Relaxed structures from a DFT study of AlH2(acac) adsorbed on Al/Ru-terminated RuAl(110)

They can include metastable forms and reference structures, such as a clean host or a free molecule. Learned potentials proposed many of the starting structures, and made any amorphous part.

A slab (Al33C5H9O2Ru32), relaxed in rev-vdW-DF2 with the first 32 atoms held:
81
Lattice="10.3674 0 0 -3.4558 9.7744 0 0 0 25" pbc="T T F"
Ru 0.864 1.222 6
Al 3.456 1.222 6
Ru 6.048 1.222 6
Al 8.639 1.222 6
Al 0 3.665 6
Ru 2.592 3.665 6
Al 5.184 3.665 6
Ru 7.776 3.665 6
Ru -0.864 6.109 6
Al 1.728 6.109 6
Ru 4.32 6.109 6
Al 6.912 6.109 6
Al -1.728 8.553 6
Ru 0.864 8.553 6
Al 3.456 8.553 6
Ru 6.048 8.553 6
Al 0 0 8.116
Ru 2.592 0 8.116
Al 5.184 0 8.116
Ru 7.776 0 8.116
Ru -0.864 2.444 8.116
Al 1.728 2.444 8.116
Ru 4.32 2.444 8.116
Al 6.912 2.444 8.116
Al -1.728 4.887 8.116
Ru 0.864 4.887 8.116
Al 3.456 4.887 8.116
Ru 6.048 4.887 8.116
Ru -2.592 7.331 8.116
Al 0 7.331 8.116
Ru 2.592 7.331 8.116
Al 5.184 7.331 8.116
Ru 0.864 1.223 10.212
Al 3.452 1.217 10.22
Ru 6.041 1.226 10.215
Al 8.637 1.219 10.216
Al 0.002 3.667 10.198
Ru 2.598 3.661 10.214
Al 5.186 3.668 10.211
Ru 7.769 3.664 10.215
Ru -0.871 6.117 10.213
Al 1.727 6.106 10.216
Ru 4.322 6.103 10.218
Al 6.907 6.102 10.245
Ru 6.057 8.548 10.216
Al -1.721 8.563 10.206
Ru 0.865 8.553 10.212
Al 3.457 8.555 10.199
Al 5.158 0.017 12.345
Al 1.755 2.423 12.344
Ru -0.833 2.453 12.29
Ru 4.327 2.451 12.291
Ru 0.865 4.855 12.293
Al 8.628 4.894 12.293
Al 0.018 7.304 12.349
Al 5.199 7.32 12.303
Ru 2.593 7.361 12.292
Ru -0.869 9.765 12.304
Ru 4.292 9.764 12.294
Al 10.339 0.007 12.351
Al 6.941 2.44 12.358
Ru 6.014 4.84 12.444
Al 3.444 4.911 12.358
Ru -2.55 7.388 12.405
H -2.292 7.701 14.022
H 5.827 4.567 14.097
Al 6.941 6.098 14.351
O 8.179 5.413 15.532
O 6.014 6.998 15.66
H 0.332 5.857 16.322
C -1.761 6.092 16.545
C 6.611 7.543 16.669
H 5.72 9.466 16.654
C -0.436 5.664 17.09
C -2.474 7.167 17.101
H -0.442 4.577 17.259
C 5.844 8.626 17.358
H 4.833 8.265 17.595
H -0.168 6.189 18.013
H -2.041 7.69 17.951
H 6.34 8.983 18.267

A slab (Al33C5H9O2Ru32), relaxed in rev-vdW-DF2 with the first 32 atoms held:
81
Lattice="10.3674 0 0 -3.4558 9.7744 0 0 0 25" pbc="T T F"
Ru 0.864 1.222 6
Al 3.456 1.222 6
Ru 6.048 1.222 6
Al 8.639 1.222 6
Al 0 3.665 6
Ru 2.592 3.665 6
Al 5.184 3.665 6
Ru 7.776 3.665 6
Ru -0.864 6.109 6
Al 1.728 6.109 6
Ru 4.32 6.109 6
Al 6.912 6.109 6
Al -1.728 8.553 6
Ru 0.864 8.553 6
Al 3.456 8.553 6
Ru 6.048 8.553 6
Al 0 0 8.116
Ru 2.592 0 8.116
Al 5.184 0 8.116
Ru 7.776 0 8.116
Ru -0.864 2.444 8.116
Al 1.728 2.444 8.116
Ru 4.32 2.444 8.116
Al 6.912 2.444 8.116
Al -1.728 4.887 8.116
Ru 0.864 4.887 8.116
Al 3.456 4.887 8.116
Ru 6.048 4.887 8.116
Ru -2.592 7.331 8.116
Al 0 7.331 8.116
Ru 2.592 7.331 8.116
Al 5.184 7.331 8.116
Ru 0.87 1.224 10.215
Al 3.453 1.218 10.211
Ru 6.041 1.227 10.214
Al 8.637 1.219 10.198
Al 0.002 3.669 10.216
Ru 2.599 3.661 10.215
Al 5.187 3.671 10.22
Ru 7.776 3.664 10.211
Ru -0.874 6.114 10.216
Al 1.726 6.106 10.199
Ru 4.317 6.109 10.212
Al 6.904 6.098 10.205
Ru 6.054 8.544 10.213
Al -1.722 8.561 10.245
Ru 0.862 8.558 10.218
Al 3.456 8.556 10.216
Ru 7.773 0.032 12.294
Ru 4.312 2.437 12.29
Ru 9.472 2.435 12.29
Al 6.883 2.465 12.344
Ru 0.891 4.898 12.295
Al 3.481 4.871 12.345
Ru 6.051 4.897 12.305
Al -0.016 7.342 12.305
Ru 2.59 7.301 12.292
Al 5.164 7.358 12.348
Al -3.446 9.769 12.292
Ru 2.624 0.047 12.446
Al 1.698 2.447 12.358
Al -1.7 4.88 12.35
Ru 7.732 7.274 12.401
Al 1.739 9.751 12.359
H 7.457 6.963 14.015
H 2.81 0.315 14.101
Al -1.77 8.566 14.349
O -3.024 9.262 15.506
O -0.877 7.658 15.675
H 4.794 8.805 16.212
C 6.879 8.573 16.496
H -0.657 5.163 16.64
C -1.509 7.104 16.658
C 5.539 9 17.002
C 7.568 7.484 17.057
H 8.994 0.312 17.171
C -0.773 6 17.349
H 0.242 6.338 17.604
H 7.105 6.953 17.887
H 5.244 8.473 17.917
H -1.289 5.645 18.247

A slab (Al33C5H9O2Ru32), relaxed in rev-vdW-DF2 with the first 32 atoms held:
81
Lattice="10.3674 0 0 -3.4558 9.7744 0 0 0 25" pbc="T T F"
Ru 0.864 1.222 6
Al 3.456 1.222 6
Ru 6.048 1.222 6
Al 8.639 1.222 6
Al 0 3.665 6
Ru 2.592 3.665 6
Al 5.184 3.665 6
Ru 7.776 3.665 6
Ru -0.864 6.109 6
Al 1.728 6.109 6
Ru 4.32 6.109 6
Al 6.912 6.109 6
Al -1.728 8.553 6
Ru 0.864 8.553 6
Al 3.456 8.553 6
Ru 6.048 8.553 6
Al 0 0 8.116
Ru 2.592 0 8.116
Al 5.184 0 8.116
Ru 7.776 0 8.116
Ru -0.864 2.444 8.116
Al 1.728 2.444 8.116
Ru 4.32 2.444 8.116
Al 6.912 2.444 8.116
Al -1.728 4.887 8.116
Ru 0.864 4.887 8.116
Al 3.456 4.887 8.116
Ru 6.048 4.887 8.116
Ru -2.592 7.331 8.116
Al 0 7.331 8.116
Ru 2.592 7.331 8.116
Al 5.184 7.331 8.116
Ru 0.856 1.23 10.215
Al 3.454 1.219 10.216
Ru 6.049 1.216 10.216
Al 8.634 1.215 10.245
Al 0.007 3.675 10.206
Ru 2.592 3.666 10.212
Al 5.185 3.668 10.198
Ru 7.785 3.662 10.214
Ru -0.864 6.11 10.212
Al 1.724 6.104 10.22
Ru 4.313 6.113 10.214
Al 6.909 6.107 10.216
Ru 0.87 8.548 10.214
Al -1.727 8.555 10.199
Al 3.457 8.555 10.211
Ru 6.041 8.553 10.217
Al 10.353 0.01 12.301
Al 6.922 2.435 12.296
Ru 4.318 2.475 12.291
Ru 0.857 4.88 12.304
Al 3.428 4.906 12.344
Ru 6.018 4.878 12.293
Al 8.609 4.895 12.35
Ru -2.563 7.341 12.291
Al 0.025 7.312 12.345
Ru 2.597 7.34 12.291
Ru -0.865 9.745 12.294
Al 5.17 0.026 12.358
Al 1.744 2.419 12.351
Ru -0.825 2.502 12.406
Al 5.211 7.327 12.358
Ru 4.286 9.727 12.444
H -0.607 2.841 14.024
H 4.092 9.456 14.095
Al 8.63 1.236 14.351
O 9.809 0.631 15.627
O 7.602 2.16 15.568
H 7.191 4.659 16.432
H 1.888 1.141 16.577
C -0.22 1.353 16.645
C 8.119 2.76 16.589
C 9.379 2.429 17.115
C 7.287 3.853 17.18
C 1.071 0.971 17.297
H 6.27 3.479 17.369
H -2.39 9.667 17.516
H -0.623 2.99 17.973
H 7.717 4.26 18.101
H 1.267 1.54 18.212

A slab (Al33C5H9O2Ru32), relaxed in rev-vdW-DF2 with the first 32 atoms held:
81
Lattice="10.3674 0 0 -3.4558 9.7744 0 0 0 25" pbc="T T F"
Ru 0.864 1.222 6
Al 3.456 1.222 6
Ru 6.048 1.222 6
Al 8.639 1.222 6
Al 0 3.665 6
Ru 2.592 3.665 6
Al 5.184 3.665 6
Ru 7.776 3.665 6
Ru -0.864 6.109 6
Al 1.728 6.109 6
Ru 4.32 6.109 6
Al 6.912 6.109 6
Al -1.728 8.553 6
Ru 0.864 8.553 6
Al 3.456 8.553 6
Ru 6.048 8.553 6
Al 0 0 8.116
Ru 2.592 0 8.116
Al 5.184 0 8.116
Ru 7.776 0 8.116
Ru -0.864 2.444 8.116
Al 1.728 2.444 8.116
Ru 4.32 2.444 8.116
Al 6.912 2.444 8.116
Al -1.728 4.887 8.116
Ru 0.864 4.887 8.116
Al 3.456 4.887 8.116
Ru 6.048 4.887 8.116
Ru -2.592 7.331 8.116
Al 0 7.331 8.116
Ru 2.592 7.331 8.116
Al 5.184 7.331 8.116
Ru 0.864 1.223 10.212
Al 3.452 1.217 10.22
Ru 6.041 1.226 10.214
Al 8.637 1.22 10.216
Al 0.001 3.668 10.199
Ru 2.598 3.661 10.215
Al 5.186 3.669 10.212
Ru 7.769 3.665 10.217
Ru -0.872 6.117 10.215
Al 1.726 6.106 10.216
Ru 4.321 6.103 10.216
Al 6.906 6.102 10.245
Ru 6.057 8.549 10.213
Al -1.721 8.563 10.206
Ru 0.865 8.553 10.212
Al 3.457 8.555 10.198
Al 5.155 0.019 12.345
Al 10.336 0.008 12.349
Al 1.752 2.425 12.345
Ru -0.836 2.454 12.292
Ru 4.324 2.453 12.29
Ru 0.863 4.858 12.294
Al 8.625 4.898 12.302
Al 5.194 7.323 12.294
Ru 2.59 7.363 12.29
Ru -0.871 9.767 12.304
Ru 4.289 9.765 12.293
Al 6.938 2.441 12.358
Ru 6.014 4.841 12.445
Al 3.443 4.914 12.358
Al 0.016 7.307 12.35
Ru -2.552 7.39 12.405
H -2.334 7.734 14.021
H 5.82 4.573 14.098
Al 6.899 6.13 14.351
O 5.86 7.067 15.549
O 8.069 5.542 15.642
H 5.473 9.596 16.36
H 0.144 6.076 16.598
C -1.965 6.283 16.649
C 6.375 7.69 16.558
C 7.632 7.368 17.095
C 5.543 8.798 17.119
C -0.678 5.913 17.315
H 4.518 8.439 17.29
H -0.681 4.839 17.55
H -2.372 7.946 17.942
H 5.959 9.213 18.044
H -0.49 6.497 18.223

A slab (Al33C5H9O2Ru32), relaxed in rev-vdW-DF2 with the first 32 atoms held:
81
Lattice="10.3674 0 0 -3.4558 9.7744 0 0 0 25" pbc="T T F"
Ru 0.864 1.222 6
Al 3.456 1.222 6
Ru 6.048 1.222 6
Al 8.639 1.222 6
Al 0 3.665 6
Ru 2.592 3.665 6
Al 5.184 3.665 6
Ru 7.776 3.665 6
Ru -0.864 6.109 6
Al 1.728 6.109 6
Ru 4.32 6.109 6
Al 6.912 6.109 6
Al -1.728 8.553 6
Ru 0.864 8.553 6
Al 3.456 8.553 6
Ru 6.048 8.553 6
Al 0 0 8.116
Ru 2.592 0 8.116
Al 5.184 0 8.116
Ru 7.776 0 8.116
Ru -0.864 2.444 8.116
Al 1.728 2.444 8.116
Ru 4.32 2.444 8.116
Al 6.912 2.444 8.116
Al -1.728 4.887 8.116
Ru 0.864 4.887 8.116
Al 3.456 4.887 8.116
Ru 6.048 4.887 8.116
Ru -2.592 7.331 8.116
Al 0 7.331 8.116
Ru 2.592 7.331 8.116
Al 5.184 7.331 8.116
Ru 0.858 1.226 10.215
Al 3.454 1.219 10.216
Ru 6.048 1.223 10.212
Al 8.636 1.217 10.22
Al 0.002 3.668 10.211
Ru 2.585 3.664 10.215
Al 5.185 3.667 10.198
Ru 7.781 3.661 10.214
Ru -0.862 6.103 10.217
Al 1.723 6.102 10.245
Ru 4.313 6.117 10.213
Al 6.911 6.106 10.216
Ru 0.874 8.548 10.216
Al -1.726 8.555 10.199
Al 3.462 8.562 10.206
Ru 6.049 8.553 10.212
Al 10.341 0.017 12.345
Al 6.939 2.424 12.344
Ru -0.857 2.451 12.291
Ru 4.35 2.453 12.29
Al 3.444 4.894 12.293
Ru 6.049 4.856 12.293
Al 0.014 7.32 12.303
Al 5.201 7.304 12.349
Ru -2.592 7.361 12.292
Ru -0.892 9.764 12.294
Ru 4.315 9.766 12.304
Al 5.155 0.007 12.351
Al 1.757 2.44 12.357
Ru 0.83 4.839 12.444
Al 8.627 4.912 12.358
Ru 2.633 7.388 12.406
H 2.887 7.701 14.024
H 0.642 4.564 14.095
Al 1.755 6.097 14.351
O 2.989 5.413 15.536
O 0.82 6.992 15.657
H 5.503 5.857 16.346
C 3.407 6.087 16.555
C 1.408 7.532 16.674
H 0.503 9.45 16.665
C 4.729 5.659 17.108
C 2.688 7.157 17.112
H 4.724 4.571 17.272
C 0.631 8.608 17.365
H -0.378 8.238 17.6
H 4.99 6.18 18.035
H 3.113 7.675 17.97
H 1.123 8.964 18.277
